Computed values

Q: What does DFT (r2SCAN) give for substitutional lutetium on the scandium site (14-fold site) in scandium oxide (Sc4O) (#15) (1 in every 24 substituted)?
A: The unit-cell parameter a is 6.508 Å, the lattice parameter b is 11.52 Å, the cell parameter along the c axis is 5.216 Å, the average distance from the dopant site to its 2 nearest neighbors is 2.325 Å and the ΔV/V (per-atom volumes) is 0.729 %.

Task: estimate the DFT (r2SCAN) result for a neutral vacancy on the tellurium sublattice in magnesium palladium telluride (MgPd7Te2) (#139) (30-atom supercell).
Answer: average outward relaxation of the first-neighbor shell around the defect -0.023 Å and largest displacement of a host atom 0.221 Å

Task: estimate the SevenNet-l3i5 (machine-learned potential) result for Pd8TeS (#81).
Answer: Voigt–Reuss–Hill shear modulus 30.67 GPa, E_VRH 85.15 GPa, maximum phonon frequency at Γ (simulation cell) 262.7 1/cm, excess enthalpy over a mechanical mixture of P-421c Pd4S and P-421c Pd4Te 12.77 meV atom⁻¹, Poisson's ratio from the Hill-averaged bulk and shear moduli 0.388 and longitudinal wave velocity of the polycrystalline aggregate 4.056 km/s

Task: estimate the hybrid DFT (HSE06) result for a (110) slab of intermetallic BaY2Ag3 (slab thickness of about 8 Å, indexed in the ordered cell, Ba atoms nearest the surface replaced with Ca).
Answer: E_vac − EF 3.06 eV

Q: What does DFT-PBEsol give for the (0 1 0) surface of Mo2SiGe3 (#8) (6.5 Å thick film)?
A: The density of states within about 0.2 eV of the Fermi energy is 0.739 states/eV per atom.

Q: What does r²SCAN+rVV10 give for lead ruthenium oxide (PbRu2O6) (#162)?
A: The enthalpy of formation is -1.13 eV atom⁻¹.

Task: estimate the hybrid DFT (HSE06) result for titanium gallium silicide (Ti5GaSi2) (#140).
Answer: density of states within about 0.4 eV of the Fermi energy 0.794 states/eV per atom

Task: estimate the PET-OMat-S (machine-learned potential) result for Ni substituting for Au (14-fold site) in Au8Cu4Bi (C2/m) (1 in 16).
Answer: substitution energy E_sub 0.49 eV

Task: estimate the PBEsol+SOC result for silver cobalt gallium fluoride (AgCo2GaF8) (#65) (remark: not the ground state).
Answer: max. atomic spin moment ms 2.638 Bohr magnetons and maximum absolute local orbital moment 0.434 Bohr magnetons

Q: What does hybrid DFT (HSE06) give for the (0 1 0) surface of SnGe3Se3Te (#8) (8.1 Å thick film)?
A: The calculated lowest direct band-gap energy E_dir is 1.520 eV.

Task: estimate the DFT-PBEsol result for intermetallic CoNiCu2 (#160).
Answer: total magnetic moment per atom 0.55 μ_B/atom

Task: estimate the r²SCAN+D3(BJ) result for a neutral Nb interstitial in NbSeBr3 (P2/c) (40-atom cell).
Answer: largest displacement of a host atom 0.296 Å

Q: What does hybrid DFT (HSE06) give for the (1 0 0) surface of cadmium mercury zinc telluride (CdHg3ZnTe5) (#44) (6.8 Å thick film)?
A: The IP is 5.39 eV.

Q: What does DFT-PBEsol give for Co3Ag2Cu3 (Cm)?
A: The density of states within about 0.4 eV of the Fermi energy is 1.059 states/eV per atom, the degree of spin polarisation around EF is -68.26 % and the max. atomic spin moment ms is 1.668 Bohr magnetons.

Task: estimate the hybrid DFT (HSE06) result for the (0 1 0) surface of cobalt gallium germanide (Co6Ga5Ge) (#65) (6.0 Å thick film) (remark: doubtful: it includes the strain energy of another functional's geometry).
Answer: E_surf 1.00 J m-2

Task: estimate the hybrid DFT (HSE06) result for a neutral vacancy on the sulfur sublattice (site 1 of 3) in Sn3Ge4S3Te4 (#8) (42-atom supercell).
Answer: calculated largest energy gap near the Fermi level 0.371 eV and calculated occupied-unoccupied gap 0.050 eV